{"formula": "SrPd2Au", "sg": "R-3m", "xc": "r²SCAN", "e-ph resistivity at 300 K (I ∥ ab) [micro-ohm cm]": 7.270, "c-axis ρ_e-ph at 300 K [micro-ohm cm]": 48.43, "λ_e-ph": 0.291, "electronic mean free path at T = 300 K [nm]": 14.46}
{"formula": "ZrTa", "sg": "P4/nmm", "case": "on the lattice of ZrMo", "xc": "GGA-PBEsol", "e-ph resistivity at 300 K (I ∥ ab) [micro-ohm cm]": 24.91, "c-axis ρ_e-ph at 300 K [micro-ohm cm]": 42.00, "λ_e-ph": 1.106, "electronic mean free path at T = 300 K [nm]": 2.246}